DFT results

alpha-quartz silicon dioxide, (Al(Si) + B(Si)) complex, charge -1, spin 1/2, about C1 symmetry, nucleus: O with 1 B at 1.53 Å and 1 Al at 1.84 Å, with the most spin by PBEsol on HSE06 geometries (remark: HSE06, which gave the structure, may spread the hole too far) -> isotropic ¹⁷O hyperfine constant A_iso -26.7 MHz, ¹⁷O anisotropic HFCC A_aniso (A∥ = A_iso + 2A_aniso) -100 MHz, ¹⁷O quadrupolar coupling constant C_Q -9.76 MHz, atomic spin population (Voronoi partitioning) 0.666 electrons